Calculated properties

Ru(10$\bar{1}$0) with its terrace covered by 1.1 Cl per nm², etch step *RuO + *Cl → RuOCl(g) (the Ru is an adatom, and takes Cl from the terrace), in-plane supercell area: 0.92 nm2 by r2SCAN+rVV10 (remark: not checked against measurements; r2SCAN+rVV10's magnetism here may be an artefact; the open-shell product is less sure) → reaction energy (to the separated products) 6.49 eV, desorption energy of the gaseous product 6.54 eV, desorption energy of the gaseous product (from its lowest adsorbed form found) 6.92 eV
the reaction CoCl2* + Si* → CoCl* + SiCl* on Co/Si-terminated CoSi2(110) by RPBE//rev-vdW-DF2 (remark: this method puts whole depositions too far uphill) → reaction energy (each species adsorbed separately) -1.36 eV